1. Sr3PbCl8 (I4/mmm): r²SCAN shifted to the HSE06 gap+SOC refractive index at long wavelengths 1.81, electronic permittivity 3.29, refractive index at 589 nm 1.85, birefringence at long wavelengths 0.001, birefringence at 589 nm 0.001, Abbe number 29
2. Al(NH3)2I3 (C2/m): r²SCAN shifted to the HSE06 gap+SOC refractive index at long wavelengths 1.95, electronic permittivity 3.78, refractive index at 589 nm 2.01, birefringence at long wavelengths 0.195, birefringence at 589 nm 0.227, Abbe number 21
3. C12H14Br2N2PdS (P-1): r²SCAN+rVV10 shifted to the HSE06 gap refractive index at long wavelengths 1.87, electronic permittivity 3.51, refractive index at 589 nm 1.93, birefringence at long wavelengths 0.212, birefringence at 589 nm 0.242, Abbe number 22
4. Sm7VO4Se8 (Pbam): r²SCAN shifted to the HSE06 gap refractive index at long wavelengths 2.39, electronic permittivity 5.73, refractive index at 589 nm 2.50, birefringence at long wavelengths 0.158, birefringence at 589 nm 0.195, onset of direct absorption at 1 per μm 3.27 eV
5. LaTaPt2Sn2 (Pmn21): r²SCAN shifted to the HSE06 gap refractive index at long wavelengths 4.34, electronic permittivity 18.8, refractive index at 589 nm 5.50, birefringence at long wavelengths 0.145, birefringence at 589 nm 0.542, onset of direct absorption at 1 per μm 1.17 eV
6. K3Ba2PaS6 (C2/m): r²SCAN+rVV10 shifted to the HSE06 gap refractive index at long wavelengths 2.05, electronic permittivity 4.22, refractive index at 589 nm 2.15, birefringence at long wavelengths 0.069, birefringence at 589 nm 0.083, Abbe number 15
7. Na2ScPuO6 (R-3): r²SCAN shifted to the HSE06 gap refractive index at long wavelengths 2.22, electronic permittivity 4.92, refractive index at 589 nm 2.37, birefringence at long wavelengths 0.000, birefringence at 589 nm 0.003, Abbe number 9.1
8. Cs3Sr2Br4Cl3 (Imm2): r²SCAN+rVV10 shifted to the HSE06 gap refractive index at long wavelengths 1.64, electronic permittivity 2.68, refractive index at 589 nm 1.66, birefringence at long wavelengths 0.011, birefringence at 589 nm 0.012, Abbe number 40
9. Zn2VN3 (Cmc21): r²SCAN shifted to the HSE06 gap refractive index at long wavelengths 2.73, electronic permittivity 7.46, refractive index at 589 nm 2.97, birefringence at long wavelengths 0.165, birefringence at 589 nm 0.236, onset of direct absorption at 1 per μm 2.55 eV
10. Sr2ZnRhO6 (R-3): r²SCAN shifted to the HSE06 gap refractive index at long wavelengths 3.09, electronic permittivity 9.55, refractive index at 589 nm 2.15, birefringence at long wavelengths 0.061, birefringence at 589 nm 0.426, onset of direct absorption at 1 per μm 1.32 eV
11. BaAg2O2 (I41/amd): r²SCAN shifted to the HSE06 gap refractive index at long wavelengths 2.25, electronic permittivity 5.04, refractive index at 589 nm 2.36, birefringence at long wavelengths 0.013, birefringence at 589 nm 0.003, Abbe number 14
12. Rb2UBr4Cl2 (C2/m): r²SCAN+U shifted to the HSE06 gap refractive index at long wavelengths 1.76, electronic permittivity 3.09, refractive index at 589 nm 1.80, birefringence at long wavelengths 0.038, birefringence at 589 nm 0.047, Abbe number 27
13. C12H32CuLi2O18 (P1): r²SCAN+rVV10 shifted to the HSE06 gap refractive index at long wavelengths 1.54, electronic permittivity 2.38, refractive index at 589 nm 1.55, birefringence at long wavelengths 0.039, birefringence at 589 nm 0.045, Abbe number 65
14. RbScSn2F8 (P-1): r²SCAN shifted to the HSE06 gap refractive index at long wavelengths 1.68, electronic permittivity 2.81, refractive index at 589 nm 1.72, birefringence at long wavelengths 0.178, birefringence at 589 nm 0.226, Abbe number 21
15. Cs3Mg2H7 (I4/mmm): r²SCAN shifted to the HSE06 gap refractive index at long wavelengths 1.86, electronic permittivity 3.46, refractive index at 589 nm 1.92, birefringence at long wavelengths 0.009, birefringence at 589 nm 0.010, Abbe number 22
16. In3O3N (R-3m): r²SCAN shifted to the HSE06 gap refractive index at long wavelengths 2.18, electronic permittivity 4.74, refractive index at 589 nm 2.34, birefringence at long wavelengths 0.045, birefringence at 589 nm 0.035, onset of direct absorption at 1 per μm 2.32 eV